DFT results

formula  space group  method  result
Bi1 Sb3 Te6  R-3m  r2SCAN+rVV10  electric field gradient (EFG) Vzz at bismuth nuclei 5.58 ×10²¹ V/m²; ηQ(Bi) 0.00; modulus of the bismuth nuclear quadrupole coupling e²Qq/h 56.9 MHz; frequency of the uppermost Bi NQR line 9.49 MHz; electric field gradient (EFG) Vzz at antimony nuclei 0.65 ×10²¹ V/m²; ηQ(Sb) 0.60
Cs2RbInO3  C2/m  r2SCAN+rVV10  electric field gradient (EFG) Vzz at rubidium nuclei -6.83 ×10²¹ V/m²; ηQ(Rb) 0.32; modulus of the rubidium nuclear quadrupole coupling e²Qq/h 22.1 MHz; frequency of the uppermost Rb NQR line 11.2 MHz; electric field gradient (EFG) Vzz at indium nuclei 15.0 ×10²¹ V/m²; ηQ(In) 0.07
Ge13 Rh4 Y3  Pm-3n  DFT-r2SCAN  electric field gradient (EFG) Vzz at yttrium nuclei 6.01 ×10²¹ V/m²; ηQ(Y) 0.00; electric field gradient (EFG) Vzz at rhodium nuclei 2.44 ×10²¹ V/m²; ηQ(Rh) 0.00
Cr2PSe6  P-31m  r2SCAN+rVV10  electric field gradient (EFG) Vzz at chromium nuclei -0.60 ×10²¹ V/m²; ηQ(Cr) 0.57; modulus of the chromium nuclear quadrupole coupling e²Qq/h 2.19 MHz; frequency of the uppermost Cr NQR line 1.15 MHz; electric field gradient (EFG) Vzz at phosphorus nuclei 0.76 ×10²¹ V/m²; ηQ(P) 0.37
Cs4 Sn2 Te7  C2/c  r2SCAN+rVV10  electric field gradient (EFG) Vzz at tin nuclei -10.3 ×10²¹ V/m²; ηQ(Sn) 0.92
NbNi4Rh  F-43m  DFT-r2SCAN  electric field gradient (EFG) Vzz at niobium nuclei 0.00 ×10²¹ V/m²; electric field gradient (EFG) Vzz at nickel nuclei 0.15 ×10²¹ V/m²; ηQ(Ni) 0.00; modulus of the nickel nuclear quadrupole coupling e²Qq/h 0.589 MHz; frequency of the uppermost Ni NQR line 0.295 MHz; electric field gradient (EFG) Vzz at rhodium nuclei 0.00 ×10²¹ V/m²
Ca2 F1 O6 Ta2  Fd-3m  DFT-r2SCAN  electric field gradient (EFG) Vzz at calcium nuclei -0.87 ×10²¹ V/m²; ηQ(Ca) 0.00; modulus of the calcium nuclear quadrupole coupling e²Qq/h 0.853 MHz; frequency of the uppermost Ca NQR line 0.183 MHz; electric field gradient (EFG) Vzz at tantalum nuclei 18.4 ×10²¹ V/m²; ηQ(Ta) 0.00
ZrInSb  P4/nmm  r2SCAN+rVV10  electric field gradient (EFG) Vzz at zirconium nuclei 2.06 ×10²¹ V/m²; ηQ(Zr) 0.00; modulus of the zirconium nuclear quadrupole coupling e²Qq/h 8.75 MHz; frequency of the uppermost Zr NQR line 2.63 MHz; electric field gradient (EFG) Vzz at indium nuclei -7.57 ×10²¹ V/m²; ηQ(In) 0.00